Mo2C (Pbcn), ζ-Fe2N-type structure, axes a < c < b, in shear on (010) along [001], other stresses relaxed by r²SCAN → true shear stress (at 1.4% shear strain) 2.10 GPa, true shear stress (at 3.5% shear strain) 5.20 GPa, true shear stress (at 7% shear strain) 9.98 GPa, true shear stress (at 10.5% shear strain) 13.9 GPa, true shear stress (at 14% shear strain) 16.7 GPa, true shear stress (at 17.5% shear strain) 18.7 GPa